Q: What does transition-state theory with Eckart tunneling on PBE0-D3(BJ)//ωB97X-D3(BJ) give for the gas-phase conversion of SiCl<sub>4</sub> to SiCl<sub>3</sub>OCHO via protonolysis by HCOOH with release of HCl (remark: the same calculation in ωB97M-V missed its lab check on rates)?
A: The log10 of the rate constant in cm³ molecule⁻¹ s⁻¹ (100 °C, high-pressure limit) is -24.7, the log10 of the rate constant in cm³ molecule⁻¹ s⁻¹ (200 °C, high-pressure limit) is -22.5, the log10 of the rate constant in cm³ molecule⁻¹ s⁻¹ (300 °C, high-pressure limit) is -21.1 and the log10 of the rate constant in cm³ molecule⁻¹ s⁻¹ (400 °C, high-pressure limit) is -20.1.

Task: estimate the transition-state theory with Eckart tunneling on PW6B95-D3(BJ)//ωB97X-D3(BJ) result for the abstraction reaction Al(CH<sub>3</sub>)<sub>3</sub> + H → Al(CH<sub>2</sub>)(CH<sub>3</sub>)<sub>2</sub> + H<sub>2</sub> in the gas phase.
Answer: log10 of the rate constant in cm³ molecule⁻¹ s⁻¹ (100 °C, high-pressure limit) -12.8, log10 of the rate constant in cm³ molecule⁻¹ s⁻¹ (200 °C, high-pressure limit) -12.2, log10 of the rate constant in cm³ molecule⁻¹ s⁻¹ (300 °C, high-pressure limit) -11.8 and log10 of the rate constant in cm³ molecule⁻¹ s⁻¹ (400 °C, high-pressure limit) -11.5